First-principles data

DFT (PBE) gives Zn substituting for Si in Ni3Si (Pm-3m) (1 in 8) a substitution energy E<sub>sub</sub> of 1.41 eV.